{"compound": "gaseous AcOMe", "system": "name: methyl acetate", "method": "ωB97M-V//ωB97X-D3(BJ)", "cation relaxation energy (E_relaxed − E_neutral geometry) [eV]": -0.34}
{"compound": "Hf–O bond-breaking step in the wet etching of HfO2 (modeled by the Hf(OH)3-OHf(OH)3 cluster) by CH3COOH(aq)", "system": "3 added explicit waters, c(etchant) = 1 mol/L, via initial addition of the new group to the metal", "method": "LC-ωPBE-D3(BJ)/SMD//B3LYP-D4", "remark": "this method missed its lab check; the change with temperature is unreliable; the metal has fewer neighbors than in many solids, so may react far more easily than its film; the metal may hold too few waters; ωB97M-V's barriers on metals are below measured ones; forms with a further bridge, which can be much lower, were left out", "log10 of the Eyring rate constant per bond (s⁻¹) at 80 °C and 1 M etchant": 4.5}
{"compound": "oxygen vacancy near the a-HfO2/a-InGaZnO4 interface", "system": "0.1 Å into the amorphous InGaZnO4 from interface 2, total charge +1, reaction: H in the O vacancy → the vacancy + H on a nearby anion", "method": "r²SCAN", "remark": "one path at one site in one model; an end point may not be fully relaxed; the products have a lower arrangement; only H's modes are counted; not checked against measurements", "ZPE correction to the forward barrier (H) [eV]": -0.050, "zero-point energy of the transition state minus that of the reactant state, with deuterium [eV]": -0.035, "ZPVE correction to the reverse reaction barrier with H [eV]": -0.182, "ΔZPE of the reverse barrier with deuterium [eV]": -0.129, "reaction-energy shift from zero-point motion for ¹H [eV]": 0.133, "ZPE correction to the reaction energy (D) [eV]": 0.094}
{"compound": "(Ca, Ti)-codoped w-GaN with Ca on 25% and Ti on 25% of cation sites", "system": "fully relaxed Ga24Ca12Ti12N48 supercell, one special quasi-random structure", "method": "r²SCAN+rVV10", "volumetric mass density [g/cm3]": 4.566, "effective polar phonon frequency for E ⊥ c [1/cm]": 501, "ω_eff,∥ of the polar phonons (∥ c) [1/cm]": 440}
{"compound": "zinc-blende InP", "space_group": "F-43m", "system": "H on P's site, neutral, H relaxed off the site, like an interstitial beside a vacancy, 1e20 defects/cm³", "method": "HSE06 (partly with r²SCAN force constants) + T-matrix and Boltzmann transport", "remark": "the same calculation in r2SCAN missed its lab check", "κ_lat(200 K) [W m-1 K-1]": 25.2, "κ_lat(400 K) [W m-1 K-1]": 15.0, "κ_lat(600 K) [W m-1 K-1]": 11.0}
{"compound": "electron-attachment-induced cleavage of vapor-phase SiH2BrI into neutral SiH2I and the atomic bromine anion", "method": "B2GP-PLYP-D3(BJ)//ωB97X-D3(BJ)", "remark": "not checked against measurements", "thermochemical threshold at 0 K [eV]": 0.58}
{"compound": "amorphous InGaZnO_x (In/Ga/Zn molar ratio 1/3/2)", "system": "Ga atom (bonded to 4 O at 1.79 to 1.89 Å), no defects, quench #7", "method": "HSE06 on r²SCAN geometries", "remark": "such values missed their lab check; a learned potential made the glass", "⁷¹Ga C_Q [MHz]": -25.9}
{"compound": "a-InGaZnO4 (cooling rate 3 K/ps)", "system": "Zn atom (bonded to 4 O; 3.26 Å from the defect) at an O vacancy holding one H (charge -1; as H on metal; the missing O was bonded to 2 Ga and 1 Zn; nearest metals Ga at 1.6 Å, Zn at 1.7 Å, Ga at 2.1 Å, Ga at 3.1 Å and Zn at 3.5 Å)", "method": "LAK on r²SCAN geometries", "remark": "such values missed their lab check; a learned potential made the glass; it may ionize in a larger cell; metals trap two of the electrons, and in HSE06 such forms are almost never as stable as charge +1", "zinc-67 quadrupolar coupling C_Q [MHz]": -19.5}